compound & space group & case & functional & remark & substitutional energy [eV] \\
\hline
TaMoN & P4/nmm & V substituting for Ta, 1 in 8 & HSE06 & - & 0.55 \\
MoBaO₃ & R3̄m, rhombohedral & cerium substitutional on barium (CeBa), 1 out of 7 & PBEsol+SOC & doubtful: it includes the strain energy of another functional's geometry & 0.80 \\
ilmenite CdSnO3 & R-3 & Ge substituting for O, 1 in 24 & PBEsol & - & 5.78 \\
NbVCo2 & P4/mmm & Ni substituting for Co, 1 in 16 & MACE-MPA-0 (machine-learned potential) & - & 0.01 \\
K₂CsSb & Fm3̄m, cubic & arsenic substitutional on antimony (AsSb), 1 out of 8 & PBEsol & - & 0.52 \\
GaRu₂La₅ & Fmmm, orthorhombic & zinc substitutional on gallium (ZnGa), 1 out of 4 & HSE06 & doubtful: the cells may differ in a second way, such as a distortion that only some of them made, so their differences needn't come from the stated change & 0.68 \\
GeSi₇ & Pmn2₁, orthorhombic & phosphorus substitutional on germanium (PGe), 1 out of 4 & AM05 & doubtful: it includes the strain energy of another functional's geometry & 0.15 \\
PdPt₂Cr & P4/mmm, tetragonal & manganese substitutional on chromium (MnCr), 1 out of 8 & SevenNet-0 (machine-learned potential) & - & -0.21 \\
Ir$_2$RhTe$_6$ & No. 12 & Bi incorporated on the Ir sublattice, substituted fraction x = 1/12 & TM & doubtful: it includes the strain energy of another functional's geometry & 1.99 \\
Hg4ZnSeTe4 & I-4 & Cd substituting for Hg, 1 in 12 & rMS-RPBEl & doubtful: it includes the strain energy of another functional's geometry & -0.53 \\
ZnHg₄Cd₃S₈ & Pm, monoclinic & gallium substitutional on cadmium (GaCd) (site 3 of 3), 1 out of 6 & SevenNet-l3i5 (machine-learned potential) & - & 0.07 \\
Al₂Rh₃Mo & P4/mmm, tetragonal & copper substitutional on rhodium (CuRh) (13-fold site), 1 out of 12 & PET-OMat-S (machine-learned potential) & - & 1.29 \\
Nb₂ZrCN₂ & P3̄m1, trigonal & lead substitutional on zirconium (PbZr), 1 out of 4 & optB86b-vdW & doubtful: it includes the strain energy of another functional's geometry & 6.43 \\
Hf₄SSe₆Te & P3m1, trigonal & iodine substitutional on selenium (ISe) (site 6 of 6), 1 out of 24 & LDA & doubtful: it includes the strain energy of another functional's geometry & -0.11 \\
SnPd₅Ge & P4/mmm, tetragonal & magnesium substitutional on tin (MgSn), 1 out of 4 & PET-MAD-S 1.6 (machine-learned potential) & - & -0.19 \\
Ba2Bi2Se5 & P-3m1 & As substituting for Se (next to 3 Bi), 1 in 20 & SevenNet-0+D3(BJ) (machine-learned potential) & - & 1.18 \\
ZnAg₂Cl₄ & I4̄, tetragonal & gold substitutional on zinc (AuZn), 1 out of 5 & PET-OMat-S (machine-learned potential) & - & 2.90 \\
GaInN₂ & Cm, monoclinic & zinc substitutional on indium (ZnIn) (site 2 of 4), 1 out of 8 & HSE06 & doubtful: it includes the strain energy of another functional's geometry & 1.65 \\
ScAlN2 & C2/m & Ge substituting for Al (site 3 of 3), 1 in 8 & HSE06 & doubtful: it includes the strain energy of another functional's geometry & 4.29 \\
Al₇Ba₂Ge & P4̄m2, tetragonal & lead substitutional on aluminum (PbAl) (site 3 of 5), 1 out of 28 & HSE06 & - & 0.24 \\
Sn₄Cu₃MgCa₂ & C222, orthorhombic & lithium substitutional on calcium (LiCa), 1 out of 6 & PBEsol & - & 1.64 \\
Hf₃Y₅As₈ & R3̄m, rhombohedral & germanium substitutional on arsenic (GeAs) (next to 3 Hf and 3 Y), 1 out of 16 & LDA & doubtful: it includes the strain energy of another functional's geometry & 0.94 \\
TaKO₃ & Pm3̄m, cubic & radium substitutional on potassium (RaK), 1 out of 8 & PBEsol & doubtful & -1.38 \\
NbPt6In & P4/mmm & W substituting for Nb, 1 in 4 & PBEsol & - & 2.07 \\